Formula & Space group & Functional & Remark & Net magnetic moment [μB/atom] \\
\hline
Th3P4-type La$_3$Te$_4$ & - & r2SCAN & - & 0.00 \\
monoclinic antimonic oxide & C2/c & r2SCAN & - & 0.00 \\
orthorhombic Sm$_2$MgRh$_2$ & Immm & r2SCAN & 4f moments left out & 0.00 \\
monoclinic Cs$_2$Ba$_2$O$_3$ & P2$_1$/c & r2SCAN & - & 0.00 \\